Simulation summary

- SrF<sub>2</sub>(111) (Fm-3m)/Mo(110) (Im-3m): r²SCAN+rVV10 (remark: an idealized interface; this method failed its lab check) clamped-ion inverse interface capacitance -0.7 m²/F, ΔEOT in the optical (ion-clamped) limit -0.2 angstrom
- TiN(001)–δ-MoN-structured MoN(10−10) interface: r²SCAN+rVV10 W<sub>sep</sub> 2.63 J m-2, work of adhesion (lesser of the work of separation and twice the metal surface energy) 2.63 J m-2, interfacial spacing d 2.07 angstrom
- As<sub>2</sub>Se<sub>3</sub>(010) (P2<sub>1</sub>/c)/CdZnTe<sub>2</sub>(112) (P-4m2) [zincblende (110)]: r²SCAN+rVV10 W<sub>sep</sub> 0.27 J m-2, minimum interfacial distance 2.92 angstrom, interface dipole (ID) -0.32 eV
- Ag(001)–litharge-structured PbO(001) interface: r²SCAN+rVV10 (remark: this method failed a lab check: a work of adhesion's change between two substrates) W<sub>sep</sub> 0.62 J m-2, work of adhesion (lesser of the work of separation and twice the metal surface energy) 0.62 J m-2, angle of contact 121 °
- Pd(111) (Fm-3m)/Ta<sub>2</sub>C(01-11) (P-3m1): r²SCAN+rVV10 W<sub>sep</sub> 4.35 J m-2, minimum interfacial distance 2.27 angstrom, work function difference (Pd minus Ta<sub>2</sub>C) 0.76 eV
- TiH<sub>2</sub> on AlN(0001): r²SCAN with HSE06 band edges (remark: this method failed its lab check) electron barrier height 2.13 eV, hole barrier height 3.47 eV
- In(101)/1L MoSSe (S side down) junction: r²SCAN+rVV10 with HSE06 band edges (remark: this method failed a lab check: a barrier's change between two contacts, against spectra) electron barrier height 0.166 eV, hole barrier height 1.781 eV
- Pm-3m SrMg(100) on Im-3m Mo(100): r²SCAN+rVV10 W<sub>sep</sub> 2.54 J m-2, minimum interfacial distance 2.76 angstrom, work function difference (SrMg minus Mo) -0.63 eV
- magnesium substituted for germanium or silicon at the interface of Ge grown on Si(111), 1.95×10¹⁴ per cm²: DFT (r2SCAN) substitutional impurity energy in the second atomic plane of germanium, referenced to the principal interface site 0.00 eV, ΔE vs. main interface site (Ge site, Ge interior) -0.06 eV
- AlInN<sub>2</sub>(110) (Pmc2<sub>1</sub>) [wurtzite (10-10)]/Ag<sub>2</sub>ZnSiO<sub>4</sub>(010) (Pc): r²SCAN+rVV10 W<sub>sep</sub> 2.51 J m-2, minimum interfacial distance 1.80 angstrom, interface dipole (ID) -0.38 eV
- SiC(100) (F-43m) with a GaN(100) (F-43m) overlayer, coincidence cell 2: r²SCAN+rVV10 with HSE06 band edges E<sub>v</sub>(GaN) - E<sub>v</sub>(SiC) -0.31 eV [expt.: the interface of SiC with GaN: valence band offset = 1.02 eV (in size, on 6H-SiC, type-II)]
- Sr<sub>2</sub>GeSe<sub>4</sub>(100) (Ama2) with a ZnTe(110) (F-43m) overlayer: r²SCAN+rVV10 with HSE06 band edges E<sub>v</sub>(ZnTe) - E<sub>v</sub>(Sr<sub>2</sub>GeSe<sub>4</sub>) 0.85 eV, E<sub>c</sub>(ZnTe) - E<sub>c</sub>(Sr<sub>2</sub>GeSe<sub>4</sub>) 0.25 eV
- AlAs(110) (F-43m)/ScAl<sub>3</sub>N<sub>4</sub>(010) (Cm) [wurtzite (11-20)]: r²SCAN+rVV10 W<sub>sep</sub> 1.34 J m-2, minimum interfacial distance 1.86 angstrom, interface dipole (ID) 1.40 eV
- PtF<sub>4</sub>(100) (Fdd2) with a Ga<sub>2</sub>O<sub>3</sub>(01-12) (R-3c) overlayer: r²SCAN+rVV10 with HSE06 band edges E<sub>v</sub>(Ga<sub>2</sub>O<sub>3</sub>) - E<sub>v</sub>(PtF<sub>4</sub>) -0.36 eV, E<sub>c</sub>(Ga<sub>2</sub>O<sub>3</sub>) - E<sub>c</sub>(PtF<sub>4</sub>) 0.98 eV
- Pnma LaYO3(110) on P63cm YInO3(11-20): r²SCAN+rVV10 W<sub>sep</sub> 1.09 J m-2, minimum interfacial distance 2.05 angstrom, interface dipole (ID) -1.28 eV
- Nb<sub>2</sub>B<sub>3</sub>(010) (Cmcm)/SrZnO<sub>2</sub>(101) (Pnma): r²SCAN+rVV10 minimum interfacial distance 2.04 angstrom, interface dipole (ID) 2.31 eV